DFT results

At the DFT-PBEsol level, ordered Ge0.75Si0.25O2 in Immm shows an energy of formation of -1.99 eV/atom.